Simulation summary

Q: What does rev-vdW-DF2 give for Z-phase CrNTa [P4/nmm] (-0.5% (100) biaxial strain)?
A: The atomic volume is 11.0 Å3/atom.